DFT results

SnPb3Se2Te2 in P4/mmm, No. 123, uniaxial strain ε = -0.75% along [110] / BLYP / strain energy E_s 0.583 meV/atom / axial stress under uniaxial loading (tensile positive) -0.722 GPa
NbW2ZrC4 in C2/m, No. 12, +2.4% (001) biaxial strain, out-of-plane dimension fixed / r²SCAN (remark: doubtful) / strain energy E_s 30.31 meV/atom
anti-rutile Ti2N, uniaxial strain ε = -3% along [001] / GFN1-xTB (tight binding) / strain energy E_s 7.716 meV/atom / axial stress under uniaxial loading (tensile positive) -7.092 GPa
RuZrNbN2 in R3m, -1% uniaxial strain along [0001] / MACE-MPA-0 (machine-learned potential) / strain energy E_s 0.956 meV/atom / axial stress under uniaxial loading (tensile positive) -2.468 GPa
AuV2 in C2/m, No. 12, +1% (100) biaxial strain, out-of-plane dimension fixed / SevenNet-0 (machine-learned potential) / strain energy E_s 3.291 meV/atom / mean biaxial stress (tension positive) 3.406 GPa
AlGa3In4As8 in P-4m2, No. 115, uniaxial strain ε = -3% along [110] / PBEsol / strain energy E_s 4.074 meV/atom / axial stress under uniaxial loading (tensile positive) -1.613 GPa
Al8PAs3Sb4 in C2, No. 5, uniaxial strain ε = -0.75% along [010] / MACE-MPA-0 (machine-learned potential) / strain energy E_s 0.239 meV/atom / axial stress under uniaxial loading (tensile positive) -0.391 GPa
BiNS2F6 in Cmmm, No. 65, shear strain of +2.25% between the [100] and [010] directions / rev-vdW-DF2 / strain energy E_s -0.011 meV/atom / shearing stress -0.003 GPa
Pd2W3 in I4/mmm, No. 139, +1% biaxial strain parallel to (110) / PET-OMAD-S (machine-learned potential) / strain energy E_s 0.797 meV/atom / mean biaxial stress (tension positive) 0.743 GPa
CdAg3KC6N6 in P312, No. 149, +1% biaxial strain parallel to (0001) / MACE-MPA-0 (machine-learned potential) (remark: doubtful: it relaxed to a cell whose proportions differ from the given one's by over 8%) / strain energy E_s 0.204 meV/atom / mean biaxial stress (tension positive) 0.152 GPa
AuSrO2 in C2/m, No. 12, uniaxial strain ε = -0.5% along [010] / r²SCAN / strain energy E_s 0.235 meV/atom / axial stress under uniaxial loading (tensile positive) -0.770 GPa
Ga2Fe5Si in I4/mmm, No. 139, +1.5% (001) biaxial strain, out-of-plane dimension fixed / PBEsol / strain energy E_s 7.570 meV/atom / mean biaxial stress (tension positive) 7.460 GPa
Bi2Zn2Ba in I4/mmm, No. 139, uniaxial strain ε = +1% along [110] / r²SCAN (remark: doubtful: the k-mesh, or the interpolation on it, may be too coarse) / strain energy E_s 0.009 meV/atom / axial stress under uniaxial loading (tensile positive) 0.017 GPa
Ta2Sr2O7 in Cmc2_1, No. 36, uniaxial strain ε = +1.5% along [010] / PBEsol / strain energy E_s 1.306 meV/atom / axial stress under uniaxial loading (tensile positive) 2.355 GPa
HRhS2 in Pmn2_1, No. 31, +0.8% biaxial strain parallel to (010) / r2SCAN+rVV10 / strain energy E_s 1.100 meV/atom / mean biaxial stress (tension positive) 1.445 GPa
GeSc2S2Te2 in Imm2, No. 44, +1.5% [010] uniaxial strain, lateral dimensions fixed / r²SCAN / strain energy E_s 2.288 meV/atom / axial stress under uniaxial loading (tensile positive) 1.886 GPa
InSb, +1.6% (110) biaxial strain, out-of-plane dimension fixed / SG4 / strain energy E_s 5.304 meV/atom / mean biaxial stress (tension positive) 1.500 GPa
CuNa5N2 in I4/mmm, No. 139, +1% [001] uniaxial strain, lateral dimensions fixed / MACE-MPA-0 (machine-learned potential) / strain energy E_s 0.641 meV/atom / axial stress under uniaxial loading (tensile positive) 0.852 GPa
Na2O in Fd-3m, No. 227, -2% biaxial strain parallel to (111) / r2SCAN+D3(BJ)-ATM / strain energy E_s 1.879 meV/atom / mean biaxial stress (tension positive) -0.365 GPa
Ba2ZnO3 in Immm, -1% uniaxial strain along [100] / PBEsol+D3(BJ) / strain energy E_s 0.546 meV/atom / axial stress under uniaxial loading (tensile positive) -1.052 GPa
A15 Mo3Si in Pm-3n, -1.5% uniaxial strain along [001] / PBEsol / strain energy E_s 4.725 meV/atom / axial stress under uniaxial loading (tensile positive) -6.953 GPa
TlPd2Pt in P4/mmm, No. 123, -0.8% biaxial strain parallel to (001) / PET-OMAD-S (machine-learned potential) / strain energy E_s 1.011 meV/atom / mean biaxial stress (tension positive) -1.270 GPa
Ga4CuIr3La2 in P-4m2, No. 115, -1% biaxial strain parallel to (110) / HSE06 (remark: doubtful) / strain energy E_s 1.030 meV/atom
Hg3ZnS2Se2 in Cmm2, -3% uniaxial strain along [100], other dimensions held / PET-OMat-S+D3(BJ) (machine-learned potential) / strain energy E_s 5.680 meV/atom / axial stress under uniaxial loading (tensile positive) -2.305 GPa
AlSe, sheet, -2% biaxial strain in its plane / PBEsol / strain energy E_s 7.897 meV/atom / average in-plane stress (tensile positive) -2.051 N/m
Mg2GeSe4 in Fd-3m, +1.5% biaxial strain in the (001) plane, other dimensions held / mBEEF / strain energy E_s 5.530 meV/atom / mean biaxial stress (tension positive) 1.920 GPa
GaAlCr5Mo in Pmm2, No. 25, -2.4% biaxial strain parallel to (001) / PET-MAD-S 1.6 (machine-learned potential) / strain energy E_s 20.50 meV/atom / mean biaxial stress (tension positive) -11.60 GPa
AlTi3N in Pm-3m, No. 221, uniaxial strain ε = +3.6% along [001] / PBEsol (remark: doubtful) / strain energy E_s 4.401 meV/atom
As4Te3 in R-3m, No. 166, +1.6% (0001) biaxial strain, out-of-plane dimension fixed / PET-OMAD-S (machine-learned potential) / strain energy E_s 4.626 meV/atom / mean biaxial stress (tension positive) 1.819 GPa
Ag4SnSiS6 in Cm, +4.5% shear strain between [100] and [010] / r²SCAN / strain energy E_s 2.023 meV/atom / shearing stress 0.638 GPa
15R-SiC, uniaxial strain ε = -0.8% along [1-100] / PET-OMAD-S (machine-learned potential) / strain energy E_s 0.883 meV/atom / axial stress under uniaxial loading (tensile positive) -3.484 GPa
LiMgIr4Sn4 in Pmm2, +1.5% biaxial strain in the (001) plane, other dimensions held / r²SCAN (remark: doubtful) / strain energy E_s 7.267 meV/atom